Relaxed structures from a DFT study of Mo on Si's site at the 90° Shockley partial in Si (Fd-3m)

They can include metastable forms and reference structures, such as a clean host or a free molecule. Learned potentials proposed many of the starting structures, and made any amorphous part.

The defect in the dipole's cell (MoSi575, charge +2), relaxed in r2SCAN:
576
Lattice="18.8433 -18.9121 -0.0004 21.0148 18.9121 -0.0003 0 0 15.3992" pbc="T T T"
Si 16.455 -12.98 0.039
Si 23.078 -12.992 0.048
Si 18.671 -12.198 0.037
Si 25.255 -12.16 0.042
Si 11.932 -9.837 0.026
Si 18.638 -9.835 -0.001
Si 7.474 -6.648 0.048
Si 9.705 -5.783 0.045
Si 30.738 3.402 0.04
Si 30.724 5.814 0.03
Si 32.953 6.678 0.038
Si 26.26 9.057 0.004
Si 21.789 9.85 0
Si 28.494 9.867 0.027
Si 15.164 12.172 0.03
Si 21.753 12.213 0.036
Si 17.342 13 0.033
Si 23.969 13 0.047
Si 21 -16.151 0.097
Si 16.56 -15.342 0.075
Si 9.694 -3.369 0.068
Si 31.833 -2.931 0.073
Si 5.066 -2.748 0.105
Si 35.363 2.769 0.078
Si 8.646 2.893 0.131
Si 4.339 3.565 0.102
Si 17.236 15.354 0.081
Si 23.866 15.361 0.088
Si 19.417 16.162 0.087
Si 37.952 -0.389 0.157
Si 2.471 0.402 0.183
Si 35.704 0.413 0.194
Si 31.481 -0.644 0.348
Si 4.729 -0.393 0.256
Si 9.085 0.616 0.534
Si 29.3 -0.614 1.304
Si 11.357 0.625 1.426
Si 15.754 -0.395 1.696
Si 26.443 -3.57 1.825
Si 13.151 -3.47 1.826
Si 19.919 -3.533 1.842
Si 15.452 -2.74 1.825
Si 22.161 -2.731 1.844
Si 22.508 -0.387 1.807
Si 18.018 0.394 1.763
Si 24.824 0.378 1.807
Si 18.297 2.745 1.822
Si 11.776 2.906 1.786
Si 20.534 3.547 1.837
Si 13.991 3.594 1.805
Si 14.054 5.933 1.847
Si 15.296 -9.827 1.926
Si 21.946 -9.841 1.923
Si 28.518 -9.798 1.873
Si 17.527 -9.049 1.918
Si 24.144 -9.035 1.915
Si 30.728 -6.776 1.873
Si 17.564 -6.683 1.88
Si 24.17 -6.687 1.879
Si 19.798 -5.896 1.876
Si 26.377 -5.913 1.856
Si 13.086 -5.85 1.879
Si 28.644 -2.836 1.865
Si 25.014 2.736 1.852
Si 27.309 3.463 1.863
Si 20.64 5.909 1.873
Si 27.354 5.857 1.892
Si 29.603 6.648 1.944
Si 16.26 6.703 1.868
Si 22.872 6.697 1.883
Si 9.685 6.797 1.865
Si 16.281 9.05 1.907
Si 29.611 9.048 1.95
Si 22.903 9.063 1.92
Si 11.9 9.817 1.872
Si 25.133 9.849 1.93
Si 18.478 9.853 1.916
Si 17.684 -16.139 2.013
Si 19.888 -15.35 2.014
Si 13.096 -13 1.967
Si 19.78 -12.991 1.97
Si 15.321 -12.199 1.959
Si 21.981 -12.199 1.966
Si 10.816 -9.015 1.952
Si 10.828 -6.613 1.957
Si 32.912 -5.974 1.962
Si 6.319 -5.884 1.979
Si 32.843 -3.643 2.031
Si 6.243 -3.512 2.018
Si 34.981 -2.758 2.012
Si 8.466 -2.648 2.029
Si 31.976 2.679 1.98
Si 5.435 2.766 2.038
Si 34.192 3.539 1.99
Si 7.567 3.657 2.044
Si 7.505 5.989 1.973
Si 18.437 12.211 1.956
Si 25.108 12.221 1.966
Si 20.638 13.003 1.966
Si 20.525 15.363 2.008
Si 22.728 16.153 2.019
Si 1.397 -0.399 2.102
Si 34.65 -0.404 2.136
Si 39.001 0.41 2.092
Si 32.388 0.337 2.245
Si 5.8 0.419 2.206
Si 8.081 -0.313 2.394
Si 12.377 -0.306 3.42
Mo 28.52 0.314 3.414
Si 14.673 0.404 3.595
Si 12.027 -2.646 3.743
Si 26.025 -0.46 3.701
Si 19.101 -0.398 3.692
Si 21.362 0.405 3.699
Si 15.002 2.749 3.722
Si 17.225 3.537 3.747
Si 10.773 3.755 3.736
Si 18.633 -9.84 3.849
Si 25.222 -9.827 3.845
Si 20.85 -9.051 3.843
Si 27.419 -9.05 3.799
Si 14.175 -9.034 3.847
Si 14.202 -6.656 3.809
Si 20.885 -6.69 3.806
Si 27.416 -6.73 3.787
Si 29.633 -6.045 3.791
Si 16.455 -5.896 3.799
Si 23.101 -5.893 3.801
Si 29.635 -3.738 3.782
Si 16.559 -3.533 3.755
Si 23.216 -3.537 3.773
Si 25.441 -2.755 3.761
Si 18.82 -2.749 3.757
Si 28.489 2.725 3.827
Si 21.627 2.759 3.758
Si 23.889 3.543 3.764
Si 17.328 5.896 3.788
Si 23.981 5.908 3.804
Si 10.778 6.059 3.779
Si 12.998 6.738 3.775
Si 19.543 6.697 3.799
Si 26.232 6.679 3.813
Si 12.999 9.059 3.796
Si 19.573 9.059 3.837
Si 26.26 9.061 3.85
Si 15.196 9.837 3.835
Si 21.789 9.849 3.847
Si 21 -16.152 3.947
Si 16.544 -15.349 3.93
Si 16.446 -12.986 3.891
Si 23.077 -12.994 3.897
Si 18.664 -12.203 3.889
Si 25.254 -12.162 3.892
Si 11.938 -9.824 3.876
Si 7.476 -6.65 3.898
Si 9.707 -5.784 3.895
Si 9.696 -3.37 3.917
Si 31.719 -2.786 3.91
Si 35.342 2.761 3.936
Si 30.793 3.458 3.885
Si 30.743 5.854 3.875
Si 32.968 6.697 3.888
Si 28.497 9.864 3.878
Si 15.159 12.173 3.879
Si 21.753 12.213 3.885
Si 17.336 13.004 3.884
Si 23.97 12.999 3.895
Si 17.227 15.36 3.931
Si 23.866 15.36 3.937
Si 19.41 16.163 3.939
Si 5.066 -2.748 3.955
Si 30.985 -0.506 4.014
Si 37.921 -0.392 4.022
Si 2.472 0.401 4.034
Si 8.647 2.893 3.981
Si 4.339 3.564 3.952
Si 4.731 -0.394 4.107
Si 35.656 0.402 4.069
Si 9.09 0.616 4.384
Si 11.361 0.625 5.275
Si 28.625 -0.678 5.494
Si 15.752 -0.394 5.544
Si 24.723 0.375 5.542
Si 22.443 -0.386 5.613
Si 18.017 0.393 5.608
Si 11.778 2.907 5.635
Si 28.517 -9.801 5.722
Si 30.729 -6.793 5.718
Si 17.557 -6.689 5.729
Si 24.152 -6.707 5.735
Si 26.36 -5.953 5.72
Si 19.79 -5.902 5.725
Si 13.086 -5.85 5.729
Si 26.416 -3.62 5.7
Si 13.152 -3.47 5.676
Si 19.904 -3.539 5.688
Si 28.651 -2.989 5.745
Si 15.453 -2.74 5.673
Si 22.14 -2.736 5.684
Si 18.295 2.744 5.669
Si 24.992 2.732 5.677
Si 20.531 3.547 5.682
Si 27.275 3.515 5.711
Si 13.993 3.594 5.654
Si 14.055 5.933 5.696
Si 20.638 5.909 5.721
Si 27.34 5.89 5.744
Si 16.261 6.702 5.716
Si 22.87 6.699 5.729
Si 9.685 6.795 5.715
Si 11.903 9.804 5.72
Si 13.078 -13.016 5.82
Si 19.776 -12.995 5.819
Si 15.307 -12.211 5.811
Si 21.977 -12.206 5.816
Si 15.288 -9.837 5.777
Si 21.938 -9.85 5.774
Si 17.52 -9.056 5.769
Si 24.136 -9.05 5.768
Si 10.816 -9.015 5.804
Si 10.828 -6.613 5.809
Si 6.32 -5.884 5.829
Si 32.891 -5.942 5.786
Si 32.805 -3.594 5.826
Si 31.925 2.661 5.845
Si 34.158 3.519 5.849
Si 7.505 5.987 5.823
Si 29.602 6.644 5.8
Si 16.28 9.049 5.754
Si 29.612 9.046 5.804
Si 22.903 9.065 5.768
Si 25.133 9.85 5.778
Si 18.478 9.854 5.764
Si 18.436 12.212 5.803
Si 25.108 12.222 5.814
Si 20.637 13.002 5.814
Si 17.682 -16.142 5.861
Si 19.885 -15.354 5.863
Si 6.244 -3.512 5.867
Si 34.955 -2.75 5.851
Si 8.467 -2.648 5.878
Si 34.46 -0.422 5.945
Si 38.998 0.408 5.937
Si 5.436 2.765 5.887
Si 7.568 3.656 5.894
Si 20.524 15.361 5.855
Si 22.727 16.151 5.867
Si 1.395 -0.401 5.95
Si 32.082 0.276 6.002
Si 5.803 0.418 6.055
Si 8.084 -0.313 6.243
Si 12.379 -0.305 7.27
Si 14.674 0.405 7.446
Si 19.094 -0.398 7.54
Si 25.62 -0.408 7.536
Si 27.849 0.349 7.459
Si 21.353 0.407 7.545
Si 27.419 -6.749 7.646
Si 16.45 -5.901 7.649
Si 16.554 -3.536 7.606
Si 23.183 -3.543 7.621
Si 18.816 -2.751 7.608
Si 25.4 -2.762 7.611
Si 12.027 -2.645 7.593
Si 15.002 2.749 7.572
Si 28.369 2.674 7.627
Si 21.62 2.76 7.605
Si 17.226 3.535 7.596
Si 23.882 3.543 7.605
Si 10.775 3.755 7.585
Si 17.329 5.894 7.636
Si 10.779 6.059 7.628
Si 13 6.736 7.625
Si 19.543 6.697 7.648
Si 13 9.056 7.648
Si 16.442 -12.991 7.74
Si 23.076 -12.997 7.747
Si 18.66 -12.207 7.737
Si 25.252 -12.168 7.743
Si 11.925 -9.845 7.728
Si 18.629 -9.844 7.699
Si 25.22 -9.835 7.698
Si 20.844 -9.056 7.693
Si 27.419 -9.066 7.654
Si 14.164 -9.046 7.697
Si 14.196 -6.664 7.659
Si 20.874 -6.696 7.657
Si 7.476 -6.649 7.749
Si 29.646 -6.099 7.652
Si 23.086 -5.899 7.653
Si 9.707 -5.783 7.746
Si 29.663 -3.805 7.672
Si 30.712 3.382 7.749
Si 30.708 5.801 7.737
Si 23.978 5.91 7.65
Si 26.224 6.693 7.671
Si 32.94 6.667 7.741
Si 19.573 9.059 7.684
Si 26.256 9.071 7.703
Si 15.193 9.848 7.674
Si 21.789 9.849 7.696
Si 28.496 9.866 7.729
Si 15.15 12.19 7.706
Si 21.754 12.212 7.732
Si 17.331 13.008 7.728
Si 23.97 12.999 7.743
Si 21 -16.154 7.795
Si 16.539 -15.354 7.775
Si 9.697 -3.369 7.767
Si 31.767 -2.875 7.804
Si 5.067 -2.749 7.803
Si 37.874 -0.395 7.836
Si 35.335 2.757 7.778
Si 8.649 2.892 7.831
Si 4.338 3.562 7.801
Si 17.218 15.364 7.77
Si 23.867 15.36 7.784
Si 19.401 16.164 7.778
Si 2.475 0.4 7.878
Si 35.582 0.389 7.858
Si 4.733 -0.395 7.954
Si 31.252 -0.599 8.124
Si 9.092 0.615 8.235
Si 11.364 0.625 9.127
Si 29.037 -0.638 9.161
Si 15.753 -0.395 9.396
Si 26.418 -3.603 9.536
Si 13.151 -3.471 9.526
Si 19.894 -3.542 9.542
Si 28.629 -2.916 9.531
Si 15.451 -2.741 9.524
Si 22.126 -2.739 9.542
Si 22.373 -0.385 9.497
Si 18.017 0.394 9.463
Si 24.609 0.418 9.475
Si 18.294 2.745 9.52
Si 24.962 2.76 9.542
Si 11.779 2.907 9.486
Si 20.53 3.548 9.534
Si 13.994 3.594 9.506
Si 14.055 5.933 9.548
Si 15.288 -9.835 9.626
Si 21.939 -9.849 9.623
Si 28.519 -9.808 9.576
Si 17.52 -9.055 9.619
Si 24.137 -9.047 9.616
Si 30.742 -6.81 9.584
Si 17.554 -6.69 9.581
Si 24.156 -6.702 9.581
Si 13.085 -5.852 9.579
Si 19.785 -5.903 9.577
Si 26.362 -5.939 9.563
Si 27.259 3.507 9.553
Si 20.636 5.91 9.571
Si 27.333 5.883 9.593
Si 16.262 6.703 9.561
Si 22.869 6.698 9.58
Si 9.686 6.79 9.567
Si 16.28 9.05 9.593
Si 22.901 9.065 9.617
Si 11.908 9.79 9.579
Si 18.478 9.853 9.611
Si 25.129 9.855 9.632
Si 18.436 12.211 9.647
Si 17.68 -16.142 9.705
Si 19.884 -15.354 9.71
Si 13.084 -13.011 9.669
Si 19.776 -12.996 9.668
Si 15.311 -12.207 9.659
Si 21.977 -12.205 9.665
Si 10.813 -9.019 9.654
Si 10.827 -6.615 9.658
Si 32.915 -5.98 9.65
Si 6.319 -5.883 9.679
Si 32.855 -3.646 9.71
Si 6.244 -3.512 9.717
Si 34.983 -2.755 9.714
Si 8.467 -2.648 9.728
Si 31.947 2.667 9.699
Si 5.436 2.764 9.737
Si 34.171 3.529 9.695
Si 7.568 3.654 9.743
Si 7.505 5.985 9.674
Si 29.593 6.639 9.653
Si 29.609 9.043 9.655
Si 25.106 12.225 9.665
Si 20.637 13.003 9.659
Si 20.523 15.363 9.697
Si 22.726 16.151 9.711
Si 1.384 -0.402 9.782
Si 34.588 -0.41 9.847
Si 38.98 0.405 9.755
Si 5.802 0.418 9.903
Si 32.302 0.32 9.983
Si 8.084 -0.313 10.093
Si 12.382 -0.305 11.122
Si 28.044 0.322 11.143
Si 25.753 -0.395 11.33
Si 14.68 0.404 11.3
Si 25.423 -2.74 11.449
Si 12.028 -2.646 11.443
Si 19.078 -0.397 11.408
Si 21.325 0.412 11.429
Si 15.005 2.749 11.424
Si 17.227 3.538 11.449
Si 10.775 3.752 11.436
Si 18.634 -9.838 11.548
Si 25.222 -9.83 11.546
Si 27.421 -9.056 11.501
Si 14.166 -9.044 11.547
Si 20.849 -9.05 11.543
Si 14.196 -6.663 11.509
Si 20.882 -6.688 11.506
Si 27.423 -6.736 11.49
Si 29.642 -6.057 11.487
Si 16.449 -5.901 11.5
Si 23.096 -5.888 11.5
Si 29.65 -3.752 11.471
Si 16.552 -3.537 11.458
Si 23.202 -3.53 11.468
Si 18.811 -2.751 11.464
Si 28.399 2.666 11.451
Si 21.61 2.764 11.464
Si 23.869 3.555 11.473
Si 17.328 5.898 11.487
Si 23.972 5.918 11.507
Si 10.78 6.056 11.481
Si 13 6.734 11.481
Si 19.544 6.696 11.5
Si 26.222 6.691 11.52
Si 13.002 9.054 11.508
Si 19.573 9.058 11.535
Si 15.203 9.825 11.527
Si 21.788 9.848 11.547
Si 20.999 -16.153 11.643
Si 16.552 -15.345 11.624
Si 16.45 -12.983 11.589
Si 23.077 -12.995 11.597
Si 18.667 -12.201 11.587
Si 25.253 -12.164 11.592
Si 11.928 -9.842 11.577
Si 7.475 -6.649 11.599
Si 9.706 -5.783 11.595
Si 9.697 -3.369 11.618
Si 31.782 -2.891 11.648
Si 35.353 2.766 11.628
Si 30.728 3.393 11.595
Si 4.338 3.563 11.649
Si 30.717 5.807 11.585
Si 32.947 6.673 11.589
Si 26.255 9.069 11.553
Si 28.494 9.866 11.579
Si 15.173 12.156 11.563
Si 21.752 12.212 11.582
Si 17.345 12.999 11.58
Si 23.968 12.999 11.595
Si 17.245 15.354 11.625
Si 23.863 15.361 11.633
Si 19.423 16.162 11.632
Si 5.064 -2.748 11.652
Si 37.943 -0.391 11.7
Si 2.464 0.399 11.718
Si 35.693 0.41 11.734
Si 8.647 2.892 11.682
Si 4.725 -0.394 11.798
Si 31.332 -0.608 11.991
Si 9.089 0.615 12.085
Si 29.09 -0.606 12.975
Si 11.361 0.624 12.976
Si 15.754 -0.395 13.255
Si 22.438 -0.383 13.333
Si 18.019 0.395 13.331
Si 24.706 0.405 13.293
Si 11.778 2.905 13.336
Si 28.519 -9.802 13.424
Si 30.732 -6.776 13.428
Si 17.56 -6.686 13.43
Si 24.166 -6.691 13.429
Si 13.085 -5.851 13.43
Si 19.792 -5.898 13.426
Si 26.373 -5.92 13.408
Si 26.445 -3.58 13.377
Si 13.151 -3.47 13.378
Si 19.906 -3.536 13.391
Si 28.66 -2.882 13.37
Si 15.452 -2.74 13.378
Si 22.142 -2.733 13.389
Si 18.294 2.746 13.375
Si 24.986 2.754 13.386
Si 20.531 3.547 13.396
Si 27.281 3.495 13.386
Si 13.993 3.592 13.356
Si 14.056 5.931 13.401
Si 20.637 5.909 13.426
Si 27.342 5.874 13.433
Si 16.262 6.702 13.417
Si 22.87 6.697 13.44
Si 9.686 6.794 13.415
Si 11.9 9.816 13.427
Si 13.092 -13.004 13.517
Si 19.781 -12.991 13.518
Si 15.318 -12.202 13.509
Si 21.982 -12.199 13.515
Si 15.293 -9.83 13.476
Si 21.945 -9.842 13.473
Si 17.525 -9.051 13.468
Si 10.814 -9.017 13.503
Si 24.143 -9.037 13.465
Si 10.828 -6.614 13.508
Si 32.927 -6.004 13.491
Si 6.317 -5.882 13.528
Si 32.88 -3.682 13.538
Si 31.965 2.676 13.546
Si 34.185 3.537 13.543
Si 7.505 5.987 13.524
Si 29.598 6.642 13.499
Si 16.282 9.049 13.455
Si 29.61 9.045 13.503
Si 22.901 9.064 13.471
Si 18.48 9.851 13.465
Si 25.131 9.85 13.484
Si 18.441 12.208 13.503
Si 25.105 12.222 13.516
Si 20.64 13.001 13.514
Si 17.69 -16.137 13.556
Si 19.892 -15.349 13.56
Si 6.241 -3.511 13.566
Si 34.998 -2.76 13.555
Si 8.464 -2.648 13.577
Si 1.405 -0.399 13.643
Si 39.015 0.413 13.624
Si 5.433 2.766 13.586
Si 7.566 3.656 13.593
Si 20.529 15.36 13.555
Si 22.73 16.152 13.567
Si 34.655 -0.406 13.68
Si 32.396 0.338 13.804
Si 5.794 0.418 13.751
Si 8.078 -0.313 13.941
Si 12.375 -0.306 14.972
Si 28.094 0.34 14.974
Si 14.669 0.404 15.15
Si 25.806 -0.388 15.194
Si 27.424 -9.047 15.349
Si 27.427 -6.726 15.336
Si 29.638 -6.019 15.344
Si 16.455 -5.897 15.35
Si 23.104 -5.881 15.349
Si 29.661 -3.702 15.335
Si 16.561 -3.533 15.308
Si 23.216 -3.522 15.315
Si 18.825 -2.748 15.314
Si 25.44 -2.729 15.292
Si 12.025 -2.646 15.293
Si 19.122 -0.397 15.26
Si 21.396 0.401 15.283
Si 15.002 2.747 15.275
Si 28.413 2.679 15.301
Si 21.633 2.757 15.315
Si 17.224 3.538 15.3
Si 23.897 3.533 15.33
Si 10.773 3.754 15.285
Si 17.328 5.897 15.34
Si 10.778 6.059 15.329
Si 12.998 6.74 15.327
Si 25.225 -9.824 15.395
Si 14.17 -9.04 15.396
Si 20.854 -9.045 15.392
Si 14.2 -6.66 15.359
Si 20.889 -6.684 15.355
Si 23.984 5.902 15.359
Si 19.543 6.698 15.352
Si 26.235 6.673 15.37
Si 12.999 9.062 15.351
Si 19.574 9.059 15.388
Si 15.198 9.836 15.385
